| Compound | Symmetry | Case | Method | Remark | Result |
|---|---|---|---|---|---|
| amorphous Si4O5N2 with one added Co atom | - | total cell charge 0, mean over cells of the lowest-energy site | DD-PBE0 on r²SCAN geometries | not checked against measurements; a learned potential made the glass; charge or spin leaves the guest in some cells; an electronic state is unsure | insertion energy relative to an isolated Co atom -1.55 eV |
| amorphous Ga-Zn oxide (Ga:Zn = 1:1) | - | Zn atom (bonded to 4 O; 3.84 Å from the defect) at an O vacancy (charge +2; the missing O was bonded to 3 Ga; nearest metals Ga at 1.8 Å, Ga at 1.8 Å, Ga at 2.3 Å, Zn at 3.3 Å and Zn at 3.4 Å) | DFT-r2SCAN | such values missed their lab check; a learned potential made the glass; includes a lasting rearrangement of the glass | C_Q (e²qQ/h) of ⁶⁷Zn 29.8 MHz; electric field gradient asymmetry parameter 0.86 |
| hydroxylated rutile SnO2(110), with 4.7 terminal OH and 4.7 bridging OH per nm² | - | ordered monolayer of the aminosilane C16H37NSi (O-H* + R-SiMe2(NMe2) → O-SiMe2R* + HNMe2, R = dodecyl), 1-molecule cell, 2.33 molecules/nm² | rev-vdW-DF2 | sensitive to the slab's thickness | tail gauche bond count 0 per cell; average number of bonds anchoring the adsorbate to the surface 1 per molecule; adsorbate silicon to surface oxygen bond length 1.69 Å |
| amorphous In-Ga-Zn oxide (In:Ga:Zn = 1:1:2) | - | Zn atom (bonded to 3 O and 1 H; to 4 O without the defect; 1.81 Å from the defect) at an O vacancy holding one H (charge +1; as H on metal; the missing O was bonded to 1 In and 2 Zn; nearest metals Zn at 1.9 Å, Zn at 1.9 Å, In at 2.8 Å, Ga at 3.2 Å and Ga at 3.4 Å) | LAK on r²SCAN geometries | such values missed their lab check; a learned potential made the glass | C_Q (e²qQ/h) of ⁶⁷Zn 22.4 MHz |
| Ta3B4 | Immm | single-crystalline, (100) top surface, I ∥ [010], specularity parameter p = 0 at all surfaces | r²SCAN + a Boltzmann size-effect model | not checked against measurements; its bulk resistivity comes from a calculation that missed its lab check | electrical resistivity at T = 295 K for a square cross-section interconnect line with 5 nm width 35.7 micro-ohm cm; electrical resistivity at T = 295 K for a square cross-section interconnect line with 10 nm width 22.6 micro-ohm cm; electrical resistivity at T = 295 K for a square cross-section interconnect line with 20 nm width 16.0 micro-ohm cm |
| w-aluminum nitride | - | Ge_{Al}-C_{N}, charge +1, spin 1/2, about Cs symmetry, nucleus: Al with 3 N at 1.86 to 1.88 Å and 1 C at 2.10 Å, 2.1 Å from the atom with the most spin | PBEsol on HSE06 geometries | - | ²⁷Al quadrupolar coupling constant 11.8 MHz; integrated spin magnetization in the atom's Voronoi volume 0.062 electrons |
| amorphous In2O3 | - | O atom (bonded to 4 In; 3.01 Å from the defect) at an O vacancy (charge 0; the missing O was bonded to 4 In; nearest metals In at 1.7 Å, In at 2.2 Å, In at 2.3 Å, In at 2.6 Å and In at 3.8 Å) | HSE06 on r²SCAN geometries | such values missed their lab check; a learned potential made the glass; it may ionize in a larger cell; includes a lasting rearrangement of the glass | C_Q (e²qQ/h) of ¹⁷O 2.21 MHz |
| amorphous indium gallium oxide with an atomic In:Ga ratio of 2:1 | - | O atom (bonded to 2 In and 1 Ga; 3.08 Å from the defect) at an O vacancy (charge +2; the missing O was bonded to 2 In and 1 Ga; nearest metals In at 2.0 Å, In at 2.1 Å, Ga at 2.4 Å, In at 2.9 Å and Ga at 3.4 Å) | DFT-r2SCAN | such values missed their lab check; a learned potential made the glass; includes a lasting rearrangement of the glass | C_Q (e²qQ/h) of ¹⁷O 5.92 MHz; electric field gradient asymmetry parameter 0.45 |
| amorphous multicomponent oxide with In, Ga and Zn cations in a mole ratio of 1:3:2 | - | O atom (bonded to 2 Ga and 1 Zn; 2.42 Å from the defect) at an O vacancy with one H 2.5 Å away (charge -1; as H on metal; the missing O was bonded to 2 In, 1 Ga and 1 Zn; the metals nearest to the vacant site are In at 1.8 Å, In at 1.9 Å, Ga at 2.3 Å, Zn at 2.5 Å and Zn at 3.7 Å) | DFT-r2SCAN | such values missed their lab check; a learned potential made the glass; metals trap two of the electrons, and in HSE06 such forms are almost never as stable as charge +1 | C_Q (e²qQ/h) of ¹⁷O 5.29 MHz; electric field gradient asymmetry parameter 0.39 |
| Mo(NH3)P(PF3)2 adsorbate on the mixed molybdenum/nitrogen termination of beta-Mo2N(001) | - | - | r²SCAN+rVV10//rev-vdW-DF2 | the same calculation in rev-vdW-DF2 missed its lab check | formation energy relative to Mo(s), HF(g), PH3(g), NH3(g) and H2(g) -9.04 eV |
| amorphous multicomponent oxide with In, Ga and Zn cations in a mole ratio of 3:2:1 | - | O atom (bonded to 2 In, 1 Ga and 1 Zn; 3.00 Å from the defect) at interstitial H (charge +1; as a hydroxyl; nearest metals Ga at 2.5 Å, In at 2.6 Å, In at 2.7 Å, In at 2.8 Å and In at 2.8 Å) | LAK on r²SCAN geometries | such values missed their lab check; a learned potential made the glass | C_Q (e²qQ/h) of ¹⁷O 3.67 MHz |
| dimerized Si0.5Ge0.5(100) (2×1) with one Cl at each end of every dimer, after O adsorption at an areal density of 13.1 atoms per nm² | - | cell area 1.23 nm² | r²SCAN+rVV10 | a rebuilt layer, which a real surface needn't reach; one random arrangement of the alloy | d_avg of uncleaved silicon–germanium back bonds before the surface is modified (surface Si subsequently raised and coordinated by 3 added O) 2.401 Å; mean d(Si–Ge) of intact back bonds after modification (lifted surface Si bearing 3 added O) 2.379 Å |